## Ba₂O₇P₂ in Amm2, #38
DFT-r2SCAN results
Ba 5p electron count per atom (filled states): 6.0
occupied Ba 5p band centre relative to the VBM: -10.28 eV
P 3p electron count per atom (filled states): 1.1
occupied P 3p band centre relative to the VBM: -4.96 eV
O 2p electron count per atom (filled states): 5.1
occupied O 2p band centre relative to the VBM: -2.53 eV

## Pt2Cu in Pnma
DFT-r2SCAN results
heat of formation: -0.13 eV atom⁻¹

## AgY₄ in I4/mmm, #139
DFT-r2SCAN results
bulk modulus K: 46 GPa

## AgBiP2Se6 in R-3
r2SCAN+rVV10 shifted to the HSE06 gap results
RI at 589 nm (polarization ⊥ c): 3.87
index of refraction for c-polarized light (589 nm): 3.30

## Ca2Ni3Rh in R-3m
DFT-r2SCAN results
shear modulus of elasticity: 50.1 GPa
Young's modulus E: 131 GPa
lateral contraction ratio ν: 0.30
crystal density: 6.36 g/cc
B: 110 GPa
Ranganathan–Ostoja-Starzewski anisotropy index: 0.19

## CsCl-type CaPd in Pm3̄m, #221
DFT-r2SCAN results
plasma frequency: 4.85 eV
square root of the mean-square Fermi velocity: 7.68 ×10⁵ m/s
ρλ: 17.1 ×10⁻¹⁶ Ω m²

## CuF₆In in R3̄, #148
DFT-r2SCAN results
electron effective mass in the ab plane: 10 m0

## Bi₄MnSe₇ in Cm, #8
r2SCAN+rVV10 results
occupied Se 4p band centre relative to the VBM: -2.54 eV

## B₄Co₄LaY in P4/mmm, #123
DFT-r2SCAN results
volume per atom: 12.5 Å3/atom

## AlGd in Pbcm, #57
DFT-r2SCAN results
first-neighbor distance r(Al–Al): 2.71 Å
minimum Gd–Al interatomic distance: 3.10 Å

## MnPd9Ga2 in P4/mmm
DFT-r2SCAN results
volume per atom: 14.7 Å3/atom

## Au₄Rb₁₀S in R3̄m, #166
DFT-r2SCAN results
ρλ figure of merit along the worst transport axis: 158 ×10⁻¹⁶ Ω m²
spin polarisation of the current: -7 %